[LC-ωPBE-D3(BJ)/SMD//B3LYP-D4] aqueous cleavage of the Ti-N bond of Ti(OH)3-NHTi(OH)3 (a cluster model of the oxidised surface of a nitride of Ti) by water (helped by NH3), 3 further explicit waters, etchant at 1 mol/L, hydrolysis (remark: this method missed its lab check; the metal has fewer neighbors than in many solids, so may react far more easily than its film; the metal may hold too few waters; ωB97M-V's barriers on metals are below measured ones; forms with a further bridge, which can be much lower, were left out): Gibbs energy barrier at 25 °C (largest rise from the reactants or any minimum reached first) = 33.9 kJ/mol, log10 of the Eyring rate per bond in s⁻¹ (25 °C, 1 mol/L of etchant) = 6.8
[r²SCAN-D4/SMD//B3LYP-D4] aqueous-phase reaction between NH3 and Ge(OH)2(GeH3)2 forming GeH4 and Ge(OH)2(NH2)(GeH3), undissociated molecules at 1 mol/L in pure water, no explicit solvent (remark: checked against only a few measurements): Gibbs energy of reaction at 25 °C = 7.5 kJ/mol
[HSE06 ΔSCF on r²SCAN geometries] amorphous InGaZnO4, In atom (neighbours O at 2.07, 2.07, 2.08, 2.19 and 2.37 Å; nearest metal In at 3.21 Å), defect-free, quenched sample 3 (remark: not checked against measurements; a learned potential made the glass): core-level In 3d binding-energy shift (relative to its element's mean in the defect-free film) = -0.22 eV
[r²SCAN+rVV10] polar orthorhombic (Pca21) HfO2 with Sr on 3.12% of the cation sites and compensating vacancies on 1.56% of the O sites, (111) film at -2% biaxial strain, one quasi-random Hf31SrO63 cell, lowest unconstrained path found for polarization reversal in 32 formula units: volume per cation site (at the transition state) = 32.88 Å³, computed band gap (at the transition state) = 4.26 eV
[r²SCAN+rVV10] Pca2₁ Hf0.5Zr0.5O2, (111) film at +3% biaxial strain, one quasi-random Hf16Zr16O64 cell, lowest unconstrained path found for polarization reversal in 32 formula units (remark: not checked against measurements): switching barrier = 23.6 meV per formula unit
[RPBE//rev-vdW-DF2] dissociation step *CHCCC → *CHC + *C2 on the (0001) facet of Ru: activation barrier from the adsorbed reactant = 1.29 eV
[r²SCAN+rVV10] Y-doped wurtzite Al0.67Sc0.33N with Y on 16.7% of cation sites, (0001) film at +1% biaxial strain, one quasi-random Al24Sc16Y8N48 cell: mean Born effective charge of N (perpendicular to c) = -2.89 e, mean Born effective charge of N (along c) = -3.07 e
[scalar-relativistic r²SCAN] free pair of neutral niobium and tin atoms, lowest electronic state found, spin-unrestricted: expectation value of S² (1.4 Å apart) = 3.79, expectation value of S² (1.5 Å apart) = 3.79, expectation value of S² (1.6 Å apart) = 3.79, expectation value of S² (1.8 Å apart) = 3.79, expectation value of S² (2 Å apart) = 3.83, expectation value of S² (2.2 Å apart) = 3.97